{"compound": "α-cristobalite SiO₂(101) with 4.9 Q³ silanols/nm²", "system": "Si atom (in C4H12NO3Si; bonded to H, O and N, and to O of the surface) of the adsorbed product of the step O-SiH2(NHtBu)* + O3 → O-SiH(NHtBu)(OOOH)* (earlier: SiH2(NHtBu)2 binds at O-H and loses NHtBu as tBuNH2), coverage 0.61 per nm²", "method": "r²SCAN+rVV10", "remark": "the product may have lower forms", "Si-H bond distance [angstrom]": 1.47, "Si-O bond distance [angstrom]": 1.67, "Si-N bond distance [angstrom]": 1.74, "adsorbate–surface Si–O bond length [angstrom]": 1.61, "height relative to the topmost heavy atom of the surface before adsorption [angstrom]": 1.5}